Calculated properties

| Compound | Symmetry | Case | Functional | Cell volume per atom [Å³/atom] |
|---|---|---|---|---|
| RbPb2I5 | I4/mcm | +1.5% biaxial strain in the (110) plane | PBEsol | 38.8 |